With PET-OMat-S+D3(BJ) (machine-learned potential), we obtain for Be substituting for Mg in orthorhombic MgSiN2 [Pna21] (1 in 8) a substitutional energy of 0.62 eV.